formula; system; theory; ⟨d(Ta-C)⟩ to the surface before the kick [angstrom]; Bader partial charge on the recoil tantalum atom before it is kicked [e]; mean Bader charge on the bonded C neighbors before the kick [e]
bare TaC(100); recoil ejection of Ta from the surface, kick along the outward normal to the Ta atom, which has 5 Ta-C bonds to the surface and lies 0.18 Å below the highest atom, 0.79 nm² cell at 0 K; r2SCAN meta-GGA; 2.21; 1.86; -1.84